DFT results

NiSi (Pnma), freestanding 1.28 nm (100) film, 20 atomic layers, Si termination top and bottom, bulk-truncated d12(Si–Ni) = 0.87 Å, ordered O adatoms (5.4 nm⁻²) on the top face only, 300 K, I ∥ [010]
functional: r2SCAN
remark: not checked against measurements
ballistic conductance per unit width: 7.97 G₀/nm
conductance per unit cross-section in the ballistic limit: 0.483 ×10¹⁵ S/m²
ballistic conductance per area normalized to the bulk value: 0.852
CRTA conductivity divided by the bulk value at identical τ: 0.604
ballistic conductance normalized to the clean-film value in the same crystallographic direction: 0.935

HfSi2 (Cmcm), free-standing 0.47 nm thick (110) film, 8 atomic layers, both faces Si-terminated and cut 0.38 Å above the next Si layer, 300 K, current along [1-10]
functional: PBEsol + non-self-consistent spin-orbit coupling on rescaled r2SCAN geometries
remark: not checked against measurements
ballistic conductance per unit width: 2.19 G₀/nm
conductance per unit cross-section in the ballistic limit: 0.361 ×10¹⁵ S/m²
ballistic conductance per area normalized to the bulk value: 1.42
CRTA conductivity divided by the bulk value at identical τ: 1.15

Al3Hf (I4/mmm), freestanding 2.88 nm (001) film, D0₂₂ structure, 13 atomic layers, Al-terminated on both faces, 300 K, current along [010]
functional: r2SCAN
remark: not checked against measurements
ballistic conductance per unit width: 15.6 G₀/nm
conductance per unit cross-section in the ballistic limit: 0.420 ×10¹⁵ S/m²
ballistic conductance per area normalized to the bulk value: 0.806
CRTA conductivity divided by the bulk value at identical τ: 0.654

OsSi (Pm-3m), freestanding 0.83 nm (110) film, 4-layer slab at 300 K, current in the [001] direction
functional: PBEsol + non-self-consistent spin-orbit coupling on rescaled r2SCAN geometries
remark: not checked against measurements
ballistic conductance per unit width: 8.63 G₀/nm
conductance per unit cross-section in the ballistic limit: 0.805 ×10¹⁵ S/m²
ballistic conductance per area normalized to the bulk value: 2.27
CRTA conductivity divided by the bulk value at identical τ: 1.48

Al3Zr (I4/mmm), freestanding 3.66 nm (001) film, D0_23, 25-layer slab, both surfaces Al-terminated, cut 2.14 Å above the underlying Al/Zr layer, T = 300 K, transport along [110]
functional: r2SCAN
remark: not checked against measurements
width-normalized ballistic conductance at ΔEF = -0.2 eV: 19.0 G₀/nm
width-normalized ballistic conductance at ΔEF = -0.1 eV: 19.6 G₀/nm
width-normalized ballistic conductance at ΔEF = +0.1 eV: 21.1 G₀/nm
width-normalized ballistic conductance at ΔEF = +0.2 eV: 22.3 G₀/nm

TaP (I41md), freestanding 3.04 nm (112) film, asymmetric slab of 28 atomic layers, Ta-terminated top surface, T = 300 K, transport along [11-1]
functional: r2SCAN
remark: not checked against measurements; magnetic here, unlike the bulk, perhaps spuriously; functionals differ widely on its moments
width-normalized ballistic conductance at ΔEF = -0.2 eV: 3.67 G₀/nm
width-normalized ballistic conductance at ΔEF = -0.1 eV: 3.45 G₀/nm
width-normalized ballistic conductance at ΔEF = +0.1 eV: 3.98 G₀/nm
width-normalized ballistic conductance at ΔEF = +0.2 eV: 4.97 G₀/nm

AuAl2 (Fm-3m), free-standing 0.21 nm thick (110) film, 1 atomic layer, 300 K, current along [001]
functional: PBEsol + non-self-consistent spin-orbit coupling on rescaled r2SCAN geometries
remark: not checked against measurements
width-normalized ballistic conductance at ΔEF = -0.2 eV: 3.28 G₀/nm
width-normalized ballistic conductance at ΔEF = -0.1 eV: 3.49 G₀/nm
width-normalized ballistic conductance at ΔEF = +0.1 eV: 3.27 G₀/nm
width-normalized ballistic conductance at ΔEF = +0.2 eV: 2.89 G₀/nm

Al3Ti (I4/mmm), freestanding 2.88 nm (101) film, D0_22, 33-layer slab, both surfaces Al-terminated, cleavage plane 0.87 Å above the next Al plane, T = 300 K, transport along [010]
functional: r2SCAN
remark: not checked against measurements
width-normalized ballistic conductance at ΔEF = -0.2 eV: 19.7 G₀/nm
width-normalized ballistic conductance at ΔEF = -0.1 eV: 18.3 G₀/nm
width-normalized ballistic conductance at ΔEF = +0.1 eV: 15.0 G₀/nm
width-normalized ballistic conductance at ΔEF = +0.2 eV: 13.0 G₀/nm